1. bcc Mo Σ5 (001) twist grain boundary containing F, one solute atom per 0.99 nm²: PBEsol (remark: the same calculation in r2SCAN missed its lab check) solute binding energy at the most stable site relative to a substitutional site in bulk Mo, negative if bound -2.27 eV
2. gas-phase dissociation Al(tBu)3⁻ → Al(tBu)2 + tBu⁻: ωB97M-V//ωB97X-D3(BJ) (remark: not checked against measurements) dissociation energy at 0 K 3.29 eV
3. amorphous Al2O3 film surface with an areal OH density of 7.2/nm², reaction Ru(tmm)(CO)3 → Ru(tmm)(CO)2* + CO (Ru(tmm)(CO)3 = tricarbonyl(trimethylenemethane)ruthenium) at a full inhibitor layer of bis(dimethylamino)dimethylsilane (bound by SiMe2(NMe2)2 + H* → SiC4H12N* + C2H7N; 1.8 per nm²), less one molecule per cell,, 1.11 nm² cell, gas at 10 Pa: transition-state theory on rev-vdW-DF2//r²SCAN+rVV10 (remark: not checked against measurements; one patch of a glass that a learned potential made; the slab has a lower form; with estimated vibrations) Arrhenius activation energy for desorption of the gaseous product at 250 °C 0.25 eV, log10 of the first-order rate constant for desorption of the gaseous product in s⁻¹ at 250 °C 12.2
4. CoSi2 (Fm-3m, cubic), free-standing (100) slab, 1.24 nm thick,, 9 atomic layers, both faces Si-terminated, with 7.1 H atoms/nm² adsorbed in an ordered layer on the top face: r2SCAN N(EF) per atom of the conductor 0.365 states/(eV atom)
5. the gas-phase dissociative electron attachment e⁻ + AlFBr2 → AlBr2⁻ + F: ωB97M-V//ωB97X-D3(BJ) (remark: not checked against measurements) thermodynamic energy threshold E_thr at 0 K 3.96 eV
6. H-passivated Si(111) (one H per top-layer Si) after substitution of Br for H at 5.2 nm⁻², recoil ejection of SiBr from the surface, kick along the outward normal to the group SiBr as a whole, which has 3 Si-Si bonds to the surface and whose Si lies 2.23 Å below the highest atom, 1.15 nm² cell at 0 K: r²SCAN molecular dynamics (remark: this method missed its lab check on differences between elements' cohesive energies; a weaker kick already tears the group apart; the threshold for a recoil of one of its atoms alone could be quite different) threshold recoil energy (at which the Si leaves as Si) 16.0 eV
7. elementary step SiBrN(CH3)2* + * → N(CH3)2* + SiBr* on Si-terminated TaSi2(10-12): optB88-vdW//rev-vdW-DF2 (remark: the same calculation in rev-vdW-DF2 missed its lab check) forward activation barrier from the adsorbed reactant 0.42 eV
8. Langmuir–Hinshelwood step WCl5* + AlH3Cl* → WHCl5* + AlH2Cl* on W(110): harmonic transition-state theory on r²SCAN+rVV10//rev-vdW-DF2 (remark: the same calculation in rev-vdW-DF2 missed its lab check on barriers; the barrier may be far too high, as the path may not begin at the reactant's lowest pose; only an estimate, as no saddle converged) log₁₀(k1/s⁻¹), forward step, per site with θ = 1 for each adsorbed reactant, T = 200 °C -8.1, log₁₀(k1/s⁻¹), forward step, per site with θ = 1 for each adsorbed reactant, T = 300 °C -4.5, log₁₀(k1/s⁻¹), forward step, per site with θ = 1 for each adsorbed reactant, T = 400 °C -2.0
9. bare amorphous InGaZnO4, Br atom (bonded to 2 Zn of the surface) of reacted HBr (split into Br (on Zn) and H (on O)), coverage 0.86 per nm²: PBEsol ΔSCF on r²SCAN+rVV10 geometries (remark: its lab check passed, but had no case like this; one small patch, and a learned potential made the glass; other products may be lower) Br 3d5/2 core-level binding energy (CLBE, from the surface's pre-adsorption vacuum level, aligned to one measured peak) 74.92 eV
10. B in place of one Si atom 4.4 Å below the Si-terminated C54-TiSi2(111) surface, axes a < b < c: rev-vdW-DF2 (remark: the clean surface is partly reconstructed) perpendicular height of boron measured from the outermost atoms of the clean surface -4.67 angstrom, off-center displacement of B 0.29 angstrom, d_min(B–Si) 2.25 angstrom, d_min(B–Ti) 2.42 angstrom, partial charge on B from Bader analysis -0.89 e, maximum displacement of the host atoms 0.43 angstrom
11. gas-phase reaction [In(iPr)3]2 → 2 In(iPr)3: ωB97M-V//PBE0-D3(BJ) (remark: the dimer is a loose pair) dissociation enthalpy at 298 K 51.5 kJ mol⁻¹, Gibbs free energy of reaction at 298 K and 1 bar -23 kJ mol⁻¹, Gibbs free energy of reaction at 500 K and 1 bar -75 kJ mol⁻¹, Gibbs free energy of reaction at 700 K and 1 bar -125 kJ mol⁻¹
12. baddeleyite-type HfO2, In_Hf, charge 0, spin 1/2, about C1 symmetry, nucleus: Hf with 7 O at 2.05 to 2.25 Å, 2.11 Å from the atom with the most spin: r²SCAN on HSE06 geometries (remark: a lower, rearranged state exists) Voronoi spin population of the atom -0.008 electrons
13. ferroelectric LiNbO3 (R3c, rhombohedral), As_Nb: HSE06 shortest As–O bond length, q = +4 1.66 angstrom, off-center displacement of As (charge state +4) 1.02 angstrom, shortest As–O bond length, q = +2 1.66 angstrom, off-center displacement of As (charge state +2) 0.62 angstrom, shortest As–O bond length, q = 0 1.78 angstrom, off-center displacement of As (charge state 0) 0.04 angstrom
14. amorphous phase of In-Ga-Zn-O with 4:2:3 cation stoichiometry, O atom (bonded to 4 Zn at 1.90 to 2.01 Å), defect-free, quenched sample 1: r2SCAN (remark: such values missed their lab check; a learned potential made the glass) ¹⁷O quadrupole coupling C_Q (eQV_zz/h) -2.55 MHz, quadrupolar asymmetry parameter ηQ 0.72
15. oxygen vacancy near the a-HfO2/a-In3GaZn2O8 interface, 2.8 Å into the amorphous In3GaZn2O8 from interface 2, total charge +1, reaction: H in the O vacancy → the vacancy + H on a nearby anion: r²SCAN + transition-state theory with a kT/h prefactor (remark: one path at one site in one model; the products have a lower arrangement; not checked against measurements) log10 of the ZPE-corrected reverse rate constant in s⁻¹ at 125 °C 5.8, log10 of the ZPE-corrected reverse rate constant in s⁻¹ at 400 °C 9.0
16. unpassivated (100) surface of germanium with p(2×2)-ordered asymmetric dimers, etch step F2(g) → 2 F (each on 1 Ge) (F2 breaking its F-F bond), 1.28 nm² cell: r²SCAN+rVV10 change in outward dipole moment per cell from the initial surface to the adsorbed products -0.41 e Å